DFT results

PBEsol predicts that ordered In0.8Al0.2P0.4Sb0.6 (Imm2) (biaxially strained by +1% in the (001) plane) has an energy relative to the unstrained cell of 1.280 meV/atom and a mean in-plane stress, positive in tension of 0.694 GPa.
EAM (force field) gives Fe5Pt3Ni4 (Pm) (-2.4% biaxial strain in the (001) plane) an energy relative to the unstrained cell of 12.78 meV/atom and a mean in-plane stress, positive in tension of -7.374 GPa.
LDA gives Mg2TiGeO6 (R3) (-3% biaxial strain in the (0001) plane) an energy relative to the unstrained cell of 25.56 meV/atom and a mean in-plane stress, positive in tension of -14.08 GPa.
PBE predicts that Y2Sc2Al3N7 (R-3m) (+1.8% shear strain between [1-100] and [0001]) has an energy relative to the unstrained cell of 1.354 meV/atom and a shear stress of 2.165 GPa.
r2SCAN predicts that ordered Ge0.75Si0.25 (P-4m2) (ε_[001] = +2%, uniaxial) has an energy relative to the unstrained cell of 3.252 meV/atom and a uniaxial stress, positive in tension of 2.275 GPa.
MACE-MPA-0+D3(BJ) (machine-learned potential) predicts that ordered Sn0.5Si0.5O2 (Cc) (ε_[010] = +2.4%, uniaxial) has an energy relative to the unstrained cell of 1.031 meV/atom and a uniaxial stress, positive in tension of 0.807 GPa.
rigid-ion Morse (force field) predicts that tetragonal rutile tin dioxide (+1.12% shear deformation between [100] and [001]) has an energy relative to the unstrained cell of 0.589 meV/atom and a shear stress of 1.406 GPa.
LDA predicts that copper zinc germanium selenide (Cu2ZnGeSe4) (I-4) (-4.5% biaxial strain in (100), no Poisson relaxation) (remark: doubtful) has an energy relative to the unstrained cell of 48.85 meV/atom.